GGA-PBE run on ScAlB2N4 [#156] (remark: doubtful: the cell and its end members may not have kept one structure) finished: energy relative to the composition-weighted average of AlBN2 and ScBN2 in their P3m1 forms = 26.00 meV per atom